First-principles data

When MoSeTe (space group R3m) is calculated with LDA, the volume per atom is 22.1 A^3/atom. When InScYN3 (space group Imm2, no. 44) is calculated with PBEsol, the volume per atom is 12.7 A^3/atom. We ran SevenNet-l3i5 (machine-learned potential) on CsHClF (space group Ima2, no. 46) and found that its volume per atom is 26.6 A^3/atom. We ran PET-MAD-S 1.6 (machine-learned potential) on Y4P2Se3 (space group P-43m, no. 215) and found that its volume per atom is 32.0 A^3/atom.